{"formula": "Cl8 K2 Pb1 Pu1", "sg": "Pmmm, #47", "xc": "r²SCAN+rVV10", "E_f [eV per atom]": -2.01}
{"formula": "Ta3Ru2Pt", "sg": "Pmma", "xc": "DFT (r2SCAN)", "E_f [eV per atom]": -0.42}